the gas-phase protolysis BBr2F + HF → BBrF2 + HBr | CCSD(T)//ωB97X-D3(BJ) | reaction enthalpy ΔH_r (298 K): -74.2 kJ/mol
zinc-blende InP [F-43m], Si on P's site, charge 0, spin 1/2, about Cs symmetry, nucleus: In with 3 P at 2.54 to 2.56 Å and 1 Si at 2.65 Å, 2.65 Å from the atom with the most spin | PBEsol on HSE06 geometries (remark: sensitive to the k-mesh) | site spin magnetisation (Voronoi-cell integration): 0.050 electrons
H_i near the a-HfO2/1L-WS2 interface, 4.3 Å into the amorphous HfO2 from interface 1, bonded to 1 Hf + 1 O at charge +1, bonded to 2 Hf at charge -1 | HISS (remark: one site in one model; shallow levels aren't counted) | q (stable for all E_F in the 1L-WS2 gap): 1 e
monoclinic Ga2O3, Li–H complex (Li_Ga–H_i), charge +1, spin 1, on the Ga site with 4 O at a mean 1.84 Å, about Cs symmetry, nucleus: O with 1 Li at 1.88 Å and 2 Ga at 1.89 to 2.00 Å, with the most spin, mean of 2 alike | DD-PBE0 on HSE06 geometries | ¹⁷O isotropic hyperfine coupling constant: -31.9 MHz | anisotropic part b of the ¹⁷O hyperfine interaction (A∥ = a_iso + 2b): -62.2 MHz | nuclear quadrupole coupling constant of ¹⁷O: -12.2 MHz | site spin magnetisation (Voronoi-cell integration): 0.810 electrons
an extra Ga atom in amorphous Ta39Al14N47, relaxed from the largest voids, mean over sites | PBEsol on r2SCAN geometries (remark: the same calculation in r2SCAN missed its lab check; a learned potential made the glass; other atoms move most in some hops; single hops understate the barrier to diffusion) | migration barrier of the lowest-energy single hop, relative to its starting site: 1.14 eV | solution energy at the transition state of the lowest-barrier hop (bulk Ga reference): 2.62 eV
AlN, Li–Y complex (Li_Al–Y_Al), charge -1, spin 1/2, about Cs symmetry, nucleus: Y with 5 N at 2.15 to 2.70 Å, part of the defect, 2.16 Å from the atom with the most spin | r2SCAN on HSE06 geometries (remark: the isotropic part lacks core polarization) | ⁸⁹Y isotropic hyperfine coupling constant: -6.50 MHz | Y-89 axial HFCC b (A∥ = a_iso + 2b): -5.86 MHz
adsorption of SF6 on bare hexagonal La2O3(0001), coverage 0.83 per nm², intact | r2SCAN+rVV10 (remark: at best metastable, as a reacted form is lower in r2SCAN+rVV10) | shortest F-La bond length between adsorbate and surface: 2.94 angstrom | largest S-F bond length change upon adsorption: 0.015 angstrom
one C atom on free-standing monolayer 1H-WS2 with two S vacancies, one in each face and as close as they can be, where it lands | r2SCAN+rVV10 | perpendicular distance to the sheet mid-plane: 0.69 angstrom | net Bader charge of carbon: -1.27 e | magnetic moment in the PAW sphere of C: 0.00 Bohr magnetons | shortest distance between the guest C and the W atoms of the sheet: 1.97 angstrom | max. atomic displacement (sheet): 0.21 angstrom | total spin moment M_s: 0.00 Bohr magnetons
breakdown of SiH3N(CH3)2 already adsorbed on molybdenum (111) into N(CH3)2* and SiH3* | r2SCAN+rVV10//rev-vdW-DF2 (remark: the same calculation in rev-vdW-DF2 missed its lab check; it probably has a faster way to split; no saddle was found on the path) | proposed-path barrier height above the adsorbed initial state: 0.14 eV | energy of the highest point on the proposed path relative to the gas-phase reactant: -2.42 eV
Ta5N6 [P63/mcm], Cd on N's site | optB86b-vdW on r2SCAN geometries (remark: not checked against measurements) | heat of solution of cadmium (references: bulk Cd, N2): 5.49 eV
aqueous [Ru(C2H8N2)2(OH)(H2O)]²⁺, octahedral, doublet, ligand bound by 4 amine N; ligand, in any protonation state: ethylenediamine | ωB97M-V/SMD//B3LYP-D4 with 12 explicit outer waters | net intrinsic atomic orbital charge of the outer-sphere water molecules: 0.18 e
amorphous oxide of In and Ga in the atomic ratio 1:2, O atom (bonded to 3 Ga; 3.11 Å from the defect) at an O vacancy (charge +2; the missing O was bonded to 3 Ga; nearest metals Ga at 1.9 Å, Ga at 2.2 Å, Ga at 2.6 Å, In at 2.8 Å and Ga at 3.1 Å) | r2SCAN (remark: such values missed their lab check; a learned potential made the glass; includes a lasting rearrangement of the glass) | ¹⁷O C_Q: 4.77 MHz | asymmetry η_Q of the quadrupole coupling tensor: 0.71